Cs2TlSb(010) surface [No. 11], slab thickness = 4.7 Å by MS0 (remark: doubtful: it includes the strain energy of another functional's geometry) → surface energy 0.17 J/m2
RbKS(110) surface [No. 62], slab thickness = 10.6 Å by r²SCAN → surface energy 0.34 J/m2
YCo2BGe [I4mm], (100) surface, 5.6 Å film by MACE-MPA-0 (machine-learned potential) → surface energy 1.80 J/m2
B2NP(110) surface [No. 26], slab thickness = 10.0 Å by PET-OMAD-S (machine-learned potential) → surface energy 0.61 J/m2
TlAsTe2(11-20) surface [No. 160], slab thickness = 10.4 Å by GGA-PBEsol → surface energy 0.30 J/m2
ScHfCu(110) surface [No. 107], slab thickness = 6.7 Å by HSE (remark: doubtful: it includes the strain energy of another functional's geometry) → surface energy 1.46 J/m2
TiMnRuSn(110) surface [No. 216], slab thickness = 4.3 Å by DFT-LDA (remark: doubtful: it includes the strain energy of another functional's geometry) → surface energy 2.01 J/m2
TiNbC(11-20) surface [No. 160], slab thickness = 6.2 Å by SevenNet-l3i5 (machine-learned potential) → surface energy 2.48 J/m2
Pb4S2SeTe [C2/m], (100) surface, 21.1 Å film by GGA-PBEsol → surface energy 0.50 J/m2
AgCu3 [P4/nmm], (100) surface, 5.5 Å film by GGA-PBEsol → surface energy 1.56 J/m2
BaMgH4(110) surface [No. 63], slab thickness = 3.9 Å by MS-B86bl (remark: doubtful: it includes the strain energy of another functional's geometry) → surface energy 0.42 J/m2
Sn2Se3 [R-3c], (10-11) surface, 8.7 Å film by HSE (remark: doubtful: it includes the strain energy of another functional's geometry) → surface energy 0.21 J/m2
Ca2LaIr(110) surface [No. 62], slab thickness = 8.9 Å by HSE (remark: doubtful: it includes the strain energy of another functional's geometry) → surface energy 0.58 J/m2
ScTiGe4(010) surface [No. 38], slab thickness = 7.5 Å by HSE (remark: doubtful: it includes the strain energy of another functional's geometry) → surface energy 1.58 J/m2
TiRu4Ge3(100) surface [No. 139], slab thickness = 6.4 Å by HSE (remark: doubtful: it includes the strain energy of another functional's geometry) → surface energy 1.87 J/m2
InAlS2(010) surface [No. 46], slab thickness = 13.5 Å by r²SCAN → surface energy 0.43 J/m2
KCdAs(100) surface [No. 129], slab thickness = 9.0 Å by PET-OMat-S (machine-learned potential) → surface energy 0.33 J/m2
RbAgGaF6(100) surface [No. 5], slab thickness = 5.7 Å by HSE (remark: doubtful: it includes the strain energy of another functional's geometry) → surface energy 0.26 J/m2
PtPd3(11-20) surface [No. 187], slab thickness = 4.1 Å by GGA-PBEsol → surface energy 2.09 J/m2
monoclinic wolframite ScNbO4(010) surface, slab thickness = 5.7 Å by mBEEF (remark: doubtful: it includes the strain energy of another functional's geometry) → surface energy 0.73 J/m2
GaSb(100) surface [No. 119], slab thickness = 13.6 Å by vdW-DF3-opt2 (remark: doubtful: it includes the strain energy of another functional's geometry) → surface energy 0.56 J/m2
Ta5Nb4Pt(110) surface [No. 123], slab thickness = 9.3 Å by r2SCAN+SOC (remark: doubtful: it includes the strain energy of another functional's geometry) → surface energy 2.37 J/m2
Sc5IrNi4 [P4/mmm], (101) surface, 9.2 Å film by HSE (remark: doubtful: it includes the strain energy of another functional's geometry) → surface energy 1.91 J/m2
RbEuS2 [R-3m], (11-20) surface, 4.1 Å film by GGA-PBEsol → surface energy 0.53 J/m2
D019 MoCo3 [P63/mmc], (0001) surface, 4.0 Å film by EAM (force field) → surface energy 1.76 J/m2
HfCo2P2 [P-3m1], (10-11) surface, 13.9 Å film by HISS (remark: doubtful: it includes the strain energy of another functional's geometry) → surface energy 1.55 J/m2
BaAg2(11-20) surface [No. 191], slab thickness = 9.6 Å by r2SCAN+SOC (remark: doubtful: it includes the strain energy of another functional's geometry) → surface energy 0.68 J/m2
V5Ge(100) surface [No. 65], slab thickness = 6.2 Å by SG4 (remark: doubtful: it includes the strain energy of another functional's geometry) → surface energy 2.70 J/m2
La8AgCu2(110) surface [No. 12], slab thickness = 9.9 Å by N12 (remark: doubtful: it includes the strain energy of another functional's geometry) → surface energy 0.99 J/m2
RaSb2O6(11-20) surface [No. 162], slab thickness = 8.0 Å by r2SCAN+D4 → surface energy 1.25 J/m2
Mg2La3In4(010) surface [No. 12], slab thickness = 7.4 Å by SG4 (remark: doubtful: it includes the strain energy of another functional's geometry) → surface energy 1.05 J/m2
Sr2PtZn(010) surface [No. 11], slab thickness = 4.4 Å by HSE (remark: doubtful: it includes the strain energy of another functional's geometry) → surface energy 0.53 J/m2